DFT results

## zincblende ZnS in F-43m, #216
PBEsol results
energy relative to the P3m1 structure: -0.93 meV/atom